Simulation summary

| compound | symmetry | case | functional | remark | result |
|---|---|---|---|---|---|
| BaSrFeBiO6 | F-43m, cubic | +1% uniaxial strain along [110] | GGA-PBE | not the ground state; doubtful | electronic density of states near the Fermi level (within about 0.2 eV) 0.055 states/eV per atom; DOS spin polarization near EF -61.99 % |
| K2CuFeBr6 | P4/mmm, tetragonal | - | GGA-PBEsol | - | electronic density of states near the Fermi level (within about 0.2 eV) 0.591 states/eV per atom; DOS spin polarization near EF -51.57 %; maximum spin magnetic moment on a single atom 3.579 Bohr magnetons |
| Ta2NbW2C5 | C2/m, monoclinic | -0.75% uniaxial strain along [001] | GGA-PBEsol | - | electronic density of states near the Fermi level (within about 0.2 eV) 0.391 states/eV per atom; strain energy Es 0.881 meV atom⁻¹; uniaxial stress (+ tensile, − compressive) -3.173 GPa |
| Y2CuO4 | I4/mmm, tetragonal | at 8 GPa | LDA | doubtful | electronic density of states near the Fermi level (within about 0.2 eV) 0.096 states/eV per atom |
| ordered NiGe0.25Si0.75 | R3, rhombohedral | +2.4% uniaxial strain along [1-100] | GGA-PBE | - | electronic density of states near the Fermi level (within about 0.2 eV) 0.340 states/eV per atom; strain energy Es 2.344 meV atom⁻¹; uniaxial stress (+ tensile, − compressive) 2.489 GPa |
| GaSbI | P-3m1, trigonal | - | rev-vdW-DF2 | - | electronic density of states near the Fermi level (within about 0.2 eV) 0.382 states/eV per atom |
| hcp Re | P6_3/mmc, hexagonal | +1.6% uniaxial strain along [1-100] | GGA-PBE | - | electronic density of states near the Fermi level (within about 0.2 eV) 0.849 states/eV per atom; strain energy Es 5.077 meV atom⁻¹; uniaxial stress (+ tensile, − compressive) 7.130 GPa |
| half-Heusler TmNiSb | - | - | WC | doubtful: the run may have ended in a false, metastable or unconverged electronic or spin state | electronic density of states near the Fermi level (within about 0.2 eV) 4.946 states/eV per atom; average Fermi velocity 0.463 10⁵ m/s; DOS spin polarization near EF -91.53 %; maximum spin magnetic moment on a single atom 1.524 Bohr magnetons |
| TeMoO6 | - | atomically thin sheet, on the lattice of WMoO6 | GGA-PBEsol | - | electronic density of states near the Fermi level (within about 0.2 eV) 0.151 states/eV per atom |
| Si5C3 | Pm, monoclinic | +1% uniaxial strain along [100] | GFN1-xTB (tight binding) | - | electronic density of states near the Fermi level (within about 0.2 eV) 0.126 states/eV per atom; strain energy Es 1.009 meV atom⁻¹; uniaxial stress (+ tensile, − compressive) 2.241 GPa |
| ZrNbTi2Si4 | Pmm2, orthorhombic | at 5 GPa | GGA-PBEsol | - | electronic density of states near the Fermi level (within about 0.2 eV) 0.530 states/eV per atom |
| ordered Hf0.5Ti0.5N | P4/mmm, tetragonal | on the lattice of HfZrN2 | GGA-PBEsol | - | electronic density of states near the Fermi level (within about 0.2 eV) 0.457 states/eV per atom; average Fermi velocity 6.803 10⁵ m/s; VRH shear modulus G 137.8 GPa; Hill-averaged Young's modulus 330.6 GPa; c11 373.6 GPa; c12 101.9 GPa |